Simulation summary

Crystal  Symmetry  expt.  Functional  Magnetization M [μB/atom]
VNiPt$_2$  Pmmn  -  r2SCAN  0.00
BaAgRu2O8  C2/m  -  r2SCAN  0.25
U$_2$Sn$_2$S$_7$  Imm2  -  r2SCAN  0.00
Mn(H2SO4)2(HSO4)2  P21/c  -  r2SCAN+U+rVV10  0.19
La$_2$Np$_2$O$_9$  P-1  -  r2SCAN+U  0.00
TaMoMn$_4$  F-43m  -  r2SCAN  0.00
Y$_2$TiNbSi$_2$  P-4m2  -  r2SCAN  0.00
NbV$_2$Se$_6$  C2/m  -  r2SCAN+rVV10  0.32
CsKNpS$_3$  C2/c  -  r2SCAN+rVV10  0.50
CsTiGeI$_6$  C2  -  r2SCAN+U+rVV10  0.11
α-FeO(OH)  -  -  r2SCAN+U  0.00
MnCr$_2$S$_4$  C2/m  MnCr2S4 (spinel, Fd-3m): saturation moment per atom = 0.171 μB (1.5 K, extrapolated to zero field, magnetization)  r2SCAN  0.00
stoiberite (Cu$_5$V$_2$O$_{10}$)  -  -  r2SCAN+U  0.00
LiMnCl$_4$  P-1  -  r2SCAN+U+rVV10  0.00
Co2Ni5Pt4  C2/m  -  r2SCAN  0.86
YbCdP$_2$O$_7$  P-1  -  r2SCAN  0.01
Sr$_6$RuIr$_2$O$_{12}$  C2/m  -  r2SCAN  0.19
FeRu$_6$Al$_5$  Immm  -  r2SCAN  0.00
CaAg$_3$O(PO$_4$)$_3$  P2$_1$/m  -  r2SCAN  0.01
YCoB4  Pbam  -  r2SCAN  0.00
Mn6NiRh5  Immm  -  r2SCAN  2.14
VBr$_2$Cl  Cmcm  -  r2SCAN+U+rVV10  0.00
Rb2CeCu3F12  Cm  -  r2SCAN  0.06
Cs$_2$Pu$_2$HfSe$_6$  C2/m  -  r2SCAN+rVV10  0.91
CoIrS$_4$  P2$_1$/c  -  r2SCAN  0.32
SrCaMnO$_4$  I4mm  -  r2SCAN+U  0.00
RhIr3Si4  Pm  -  r2SCAN  0.01
RbIr2F11  Ibam  -  r2SCAN  0.00
Ta2V4Ga3N3  C2/c  -  r2SCAN  0.00
Sc2Cr2Ge2C  C2/m  -  r2SCAN  0.00
Cs4PtP2  R-3m  -  r2SCAN+rVV10  0.00
Sc5Co4Al  P4/mmm  -  r2SCAN  0.00